formula & space group & method & reflectance (450 nm) [%] & reflectance (550 nm) [%] & reflectance (633 nm) [%] & reflectance (650 nm) [%] \\
\hline
Pd5InSe2 & I4/mmm & r²SCAN+rVV10 & 58 & 61 & 63 & 63 \\
Sc$_2$Rh$_5$AlB$_2$ & P4/mbm, #127 & DFT-r2SCAN & 43 & 49 & 49 & 49 \\
Ti$_2$CrIr & P4/mmm, #123 & DFT-r2SCAN & 57 & 55 & 58 & 58 \\
LaZr$_2$Cu & P4mm, #99 & DFT-r2SCAN & 58 & 60 & 63 & 63 \\
Cs$_5$Pb$_2$S$_4$ & C2/m, #12 & r²SCAN+rVV10 & 18 & 18 & 19 & 19 \\
ordered Cu$_3$Ge$_{0.5}$Si$_{0.5}$ & P4/mmm, #123 & DFT-r2SCAN & 44 & 75 & 86 & 87 \\
Y$_5$Au$_2$Bi & I4/mcm, #140 & DFT-r2SCAN & 36 & 41 & 49 & 50 \\
TiCoPdZn & P4mm, #99 & DFT-r2SCAN & 50 & 51 & 55 & 54 \\
La2In3Al2 & C2/m & DFT-r2SCAN & 60 & 61 & 60 & 60 \\
Pt$_5$TlSi & P4/mmm, #123 & DFT-r2SCAN & 59 & 59 & 59 & 59 \\
BaAuGa$_3$ & I4mm, #107 & DFT-r2SCAN & 51 & 55 & 64 & 66 \\
Ag$_3$Pd$_3$Se$_8$ & R$\bar{3}$m, #166 & DFT-r2SCAN & 50 & 51 & 49 & 48 \\
HfIrPtCu & Pmmm & DFT-r2SCAN & 59 & 58 & 58 & 58 \\
La$_3$Nb$_2$P$_2$N$_4$ & I4/mmm, #139 & DFT-r2SCAN & 38 & 41 & 40 & 39 \\
HoPtAs & P6$_3$/mmc, #194 & DFT-r2SCAN & 40 & 42 & 45 & 46 \\
SrMg3Zn2 & C2/m & DFT-r2SCAN & 70 & 70 & 72 & 72 \\
CrFe2Ru & P4/mmm & DFT-r2SCAN & 65 & 62 & 64 & 64 \\
Y$_2$Al & P6$_3$/mmc, #194 & DFT-r2SCAN & 43 & 45 & 50 & 51 \\
Sr$_3$CaY$_3$Te$_8$ & R$\bar{3}$m, #166 & r²SCAN+rVV10 & 32 & 22 & 20 & 20 \\
La4SnAs2Te & P2/m & r²SCAN+rVV10 & 34 & 34 & 32 & 32 \\
Pt$_4$Zn$_3$In & I4/mmm, #139 & DFT-r2SCAN & 45 & 51 & 57 & 58 \\
YOs$_2$Si$_2$ & I4/mmm, #139 & DFT-r2SCAN & 37 & 37 & 41 & 43 \\
κ-carbide Co$_3$AlC & - & DFT-r2SCAN & 47 & 51 & 56 & 57 \\
InTaI6 & C2/m & r²SCAN+rVV10 & 29 & 27 & 28 & 28 \\